formula & case & theory & remark & transition level above valence band of amorphous InGa3Zn2O8 (+5/+4) [eV] \\
\hline
V_O + N near the interface of a-Al$_2$O$_3$ on a-InGa$_3$Zn$_2$O$_8$ & 5.2 Å deep in a-Al$_2$O$_3$, measured from interface 1 & TASK & one site in one model; a metastable level in HSE06; the defect moves or rebonds away from this site; includes a wider rearrangement of the stack; the same calculation in HSE06 missed its lab check & 1.07 \\